DFT results

Formula & System & Theory & Lowest Wiberg bond order from Ir to Cl & Highest Wiberg bond order from Ir to Cl & Lowest Wiberg bond order from Ir to water & Highest Wiberg bond order from Ir to water \\
\hline
[IrCl3(H2O)3] in water & singlet with an octahedral ligand arrangement & ωB97M-V/SMD//B3LYP-D4 with no outer waters & 0.47 & 0.58 & 0.29 & 0.38 \\